sulvanite-type copper tantalum sulfide was studied in PET-OMAD-S (machine-learned potential), where its average volume per atom equals 20.1 Å³ per atom.